DFT results

KLi2SbSe2S2 (space group Fmm2)
functional: HSE06
remark: doubtful: it includes the strain energy of another functional's geometry
energy of mixing from KLi2SbSe4 and KLi2SbS4 in the I-42m structure: 5.852 meV/atom

KLi2S3SbSe (space group Cm)
functional: HSE06
remark: doubtful: it includes the strain energy of another functional's geometry
energy of mixing from KLi2SbSe4 and KLi2SbS4 in the I-42m structure: 2.735 meV/atom